Calculated properties

We ran r2SCAN with semicore states on an O atom (bonded to 1 In, 1 Ga and 1 Zn at 1.85 to 2.21 Å) in InGaZnO4 (amorphous, low density, 5.24 g/cm³) (defect-free quenched configuration #1) (remark: such values missed their lab check; a learned potential made the glass) and found that its C_Q (e²qQ/h) of ¹⁷O is 4.97 MHz.
We ran r2SCAN meta-GGA on an O atom (bonded to 2 In and 2 Zn; 3.13 Å from the defect) at an O vacancy (charge 0; the missing O was bonded to 1 In and 3 Zn; nearest metals Zn at 1.7 Å, Zn at 1.9 Å, In at 2.2 Å, Zn at 2.4 Å and Zn at 3.1 Å) in amorphous In-Zn oxide (In:Zn = 1:3) (remark: such values missed their lab check; a learned potential made the glass; it may ionize in a larger cell; the sign means little, as η is near 1) and found that its C_Q (e²qQ/h) of ¹⁷O is 3.28 MHz and its ηQ is 0.95.
When an O atom (bonded to 1 In and 3 Ga; to 2 In and 2 Ga without the defect; 2.14 Å from the defect) at an O vacancy (charge +2; the missing O was bonded to 1 In and 2 Ga; nearest metals In at 1.8 Å, Ga at 1.9 Å, Ga at 2.2 Å, Ga at 3.5 Å and Zn at 3.7 Å) in amorphous In-Ga-Zn oxide (In:Ga:Zn = 1:2:1) is calculated with HSE06 on r2SCAN geometries (remark: such values missed their lab check; a learned potential made the glass; includes a lasting rearrangement of the glass), the C_Q (e²qQ/h) of ¹⁷O is 3.23 MHz.
We ran r2SCAN meta-GGA on an O atom (bonded to 3 In; 2.51 Å from the defect) (the lower in coupling of 2 such) at an O vacancy holding two H (charge 0; as two H on metals; the missing O was bonded to 3 In; nearest metals In at 1.7 Å, In at 2.3 Å, In at 2.3 Å, In at 3.1 Å and In at 3.6 Å) in amorphous indium gallium zinc oxide with an atomic ratio of In:Ga:Zn = 10:1:1 (remark: such values missed their lab check; a learned potential made the glass) and found that its C_Q (e²qQ/h) of ¹⁷O is 4.10 MHz and its ηQ is 0.71.
When an O atom (bonded to 4 In; 1.73 Å from the defect) at interstitial H (charge -1; as a hydroxyl; nearest metals In at 2.3 Å, Zn at 2.3 Å, In at 2.4 Å, In at 2.5 Å and In at 2.9 Å) in In-Zn-O in the amorphous phase (In:Zn at. ratio 2:1) is calculated with LAK on r2SCAN geometries (remark: such values missed their lab check; a learned potential made the glass; it may ionize in a larger cell; metals trap two of the electrons, and in HSE06 such forms are almost never as stable as charge +1; includes a lasting rearrangement of the glass), the C_Q (e²qQ/h) of ¹⁷O is -1.79 MHz.
When an O atom (bonded to 3 Ga at 1.86 to 1.92 Å) in amorphous Ga2O3 (defect-free, quenched sample 1) is calculated with r2SCAN with semicore states (remark: such values missed their lab check; a learned potential made the glass), the C_Q (e²qQ/h) of ¹⁷O is 4.84 MHz.
We ran HSE06 on r2SCAN geometries on an O atom (bonded to 3 In and 1 Ga; 3.60 Å from the defect) at interstitial H (charge -1; as H on metal; nearest metals In at 1.8 Å, In at 2.2 Å, Ga at 2.3 Å, In at 2.6 Å and Ga at 3.5 Å) in In-Ga-O in the amorphous phase (In:Ga at. ratio 2:1) (remark: such values missed their lab check; a learned potential made the glass; usually not the lowest form at this charge) and found that its C_Q (e²qQ/h) of ¹⁷O is -4.09 MHz.
We ran r2SCAN meta-GGA on an O atom (bonded to 3 In; 2.24 Å from the defect) at an O vacancy holding two H (charge +2; as one H on metal and a hydroxyl; the missing O was bonded to 4 In and 1 Zn; nearest metals Zn at 2.0 Å, In at 2.3 Å, In at 2.6 Å, In at 2.7 Å and In at 2.8 Å) in amorphous In-Zn oxide (In:Zn = 5:1) (remark: such values missed their lab check; a learned potential made the glass) and found that its C_Q (e²qQ/h) of ¹⁷O is 2.78 MHz and its ηQ is 0.61.
We ran r2SCAN meta-GGA on an O atom (bonded to 1 In, 2 Ga and 1 Zn at 1.90 to 2.51 Å) in amorphous In-Ga-Zn oxide (In:Ga:Zn = 4:2:3) (defect-free, quenched sample 2) (remark: such values missed their lab check; a learned potential made the glass) and found that its C_Q (e²qQ/h) of ¹⁷O is 2.24 MHz and its ηQ is 0.42.
When an O atom (bonded to 3 In and 1 Zn; 3.29 Å from the defect) at interstitial H (charge -1; as a hydroxyl; nearest metals Ga at 2.4 Å, In at 2.6 Å, In at 2.6 Å, In at 2.6 Å and In at 2.9 Å) in amorphous indium gallium zinc oxide with an atomic ratio of In:Ga:Zn = 2:2:1 is calculated with HSE06 on r2SCAN geometries (remark: such values missed their lab check; a learned potential made the glass; it may ionize in a larger cell; metals trap two of the electrons, and in HSE06 such forms are almost never as stable as charge +1), the C_Q (e²qQ/h) of ¹⁷O is 2.59 MHz.
We ran r2SCAN meta-GGA on an O atom (bonded to 2 In and 1 Ga at 1.86 to 2.11 Å) in In-Ga-O in the amorphous phase (In:Ga at. ratio 1:1) (defect-free quenched configuration #3) (remark: such values missed their lab check; a learned potential made the glass) and found that its C_Q (e²qQ/h) of ¹⁷O is 5.60 MHz and its ηQ is 0.38.
When an O atom (bonded to 2 In and 1 Ga; 2.59 Å from the defect) at an O vacancy holding one H (charge +1; as H on metal; the missing O was bonded to 2 In, 1 Ga and 1 Zn; nearest metals In at 2.0 Å, In at 2.2 Å, Ga at 2.3 Å, Zn at 2.9 Å and Ga at 3.3 Å) in amorphous indium gallium zinc oxide with an atomic ratio of In:Ga:Zn = 3:1:2 is calculated with HSE06 on r2SCAN geometries (remark: such values missed their lab check; a learned potential made the glass), the C_Q (e²qQ/h) of ¹⁷O is 5.74 MHz.
We ran HSE06 on r2SCAN geometries on an O atom (bonded to 2 Ga; to 3 Ga without the defect; 1.85 Å from the defect) at an O vacancy (charge +2; the missing O was bonded to 3 Ga; nearest metals Ga at 2.1 Å, Ga at 2.6 Å, Ga at 2.7 Å, Ga at 3.1 Å and Ga at 3.4 Å) in In-Ga-O in the amorphous phase (In:Ga at. ratio 1:5) (remark: such values missed their lab check; a learned potential made the glass; includes a lasting rearrangement of the glass) and found that its C_Q (e²qQ/h) of ¹⁷O is -7.12 MHz.
When an O atom (bonded to 3 Ga; 3.91 Å from the defect) at interstitial H (charge +1; as a hydroxyl; nearest metals Ga at 2.4 Å, Zn at 2.4 Å, Ga at 2.6 Å, Ga at 3.1 Å and Ga at 3.2 Å) in Ga-Zn-O in the amorphous phase (Ga:Zn at. ratio 5:1) is calculated with r2SCAN meta-GGA (remark: such values missed their lab check; a learned potential made the glass), the C_Q (e²qQ/h) of ¹⁷O is 5.96 MHz and the ηQ is 0.35.
We ran r2SCAN meta-GGA on an O atom (bonded to 3 In and 1 Ga at 1.92 to 2.44 Å) in amorphous indium gallium zinc oxide with an atomic ratio of In:Ga:Zn = 4:1:1 (defect-free quenched configuration #2) (remark: such values missed their lab check; a learned potential made the glass) and found that its C_Q (e²qQ/h) of ¹⁷O is -1.97 MHz and its ηQ is 0.65.
We ran r2SCAN meta-GGA on an O atom (bonded to 4 Zn at 1.95 to 2.03 Å) in amorphous indium gallium zinc oxide with an atomic ratio of In:Ga:Zn = 5:1:6 (defect-free quenched configuration #1) (remark: such values missed their lab check; a learned potential made the glass) and found that its C_Q (e²qQ/h) of ¹⁷O is -3.81 MHz and its ηQ is 0.38.
When an O atom (bonded to 1 In and 2 Ga; 2.91 Å from the defect) at an O vacancy holding one H (charge -1; as H on metal; the missing O was bonded to 4 In; nearest metals Ga at 1.6 Å, In at 2.2 Å, In at 2.3 Å, In at 2.6 Å and In at 3.7 Å) in amorphous In-Ga oxide (In:Ga = 3:1) is calculated with r2SCAN meta-GGA (remark: such values missed their lab check; a learned potential made the glass; it may ionize in a larger cell; metals trap two of the electrons, and in HSE06 such forms are almost never as stable as charge +1), the C_Q (e²qQ/h) of ¹⁷O is 4.63 MHz and the ηQ is 0.15.
When an O atom (bonded to 2 In, 1 Ga and 1 Zn at 2.02 to 2.34 Å) in amorphous indium gallium zinc oxide with an atomic ratio of In:Ga:Zn = 2:1:1 (defect-free quenched configuration #6) is calculated with r2SCAN meta-GGA (remark: such values missed their lab check; a learned potential made the glass), the C_Q (e²qQ/h) of ¹⁷O is 2.51 MHz and the ηQ is 0.08.
When an O atom (bonded to 3 In and 1 Zn; 3.13 Å from the defect) at an O vacancy holding one H (charge -1; as H on metal; the missing O was bonded to 2 In, 1 Ga and 1 Zn; nearest metals In at 1.8 Å, In at 1.9 Å, In at 2.7 Å, In at 3.3 Å and Ga at 3.6 Å) in amorphous In-Ga-Zn oxide (In:Ga:Zn = 5:1:3) is calculated with HSE06 on r2SCAN geometries (remark: such values missed their lab check; a learned potential made the glass; it may ionize in a larger cell; metals trap two of the electrons, and in HSE06 such forms are almost never as stable as charge +1), the C_Q (e²qQ/h) of ¹⁷O is 2.29 MHz.
We ran HSE06 on r2SCAN geometries on an O atom (bonded to 4 Zn; 3.24 Å from the defect) at an O vacancy holding two H (charge +2; as one H on metal and a hydroxyl; the missing O was bonded to 1 Ga and 3 Zn; nearest metals Ga at 1.8 Å, Zn at 2.1 Å, Zn at 2.3 Å, Zn at 2.8 Å and Zn at 3.3 Å) in amorphous indium gallium zinc oxide with an atomic ratio of In:Ga:Zn = 1:3:6 (remark: such values missed their lab check; a learned potential made the glass; the structure isn't a minimum in HSE06) and found that its C_Q (e²qQ/h) of ¹⁷O is -2.40 MHz.
When an O atom (bonded to 2 Ga and 1 Zn; 2.84 Å from the defect) at interstitial H (charge -1; as a hydroxyl; nearest metals Zn at 2.5 Å, In at 2.5 Å, Zn at 2.6 Å, Zn at 2.6 Å and In at 2.7 Å) in amorphous indium gallium zinc oxide with an atomic ratio of In:Ga:Zn = 1:1:4 is calculated with r2SCAN meta-GGA (remark: such values missed their lab check; a learned potential made the glass; it may ionize in a larger cell; metals trap two of the electrons, and in HSE06 such forms are almost never as stable as charge +1; includes a lasting rearrangement of the glass), the C_Q (e²qQ/h) of ¹⁷O is 5.53 MHz and the ηQ is 0.23.
We ran HSE06 on r2SCAN geometries on an O atom (bonded to 2 In and 1 Ga; to 3 In and 1 Ga without the defect; 2.12 Å from the defect) at an O vacancy holding two H (charge +2; as one H on metal and a hydroxyl; the missing O was bonded to 1 In and 2 Ga; nearest metals Ga at 2.0 Å, In at 2.0 Å, Ga at 2.5 Å, Zn at 3.5 Å and Ga at 3.5 Å) in amorphous indium gallium zinc oxide with an atomic ratio of In:Ga:Zn = 2:3:1 (remark: such values missed their lab check; a learned potential made the glass; the sign means little, as η is near 1) and found that its C_Q (e²qQ/h) of ¹⁷O is 4.94 MHz.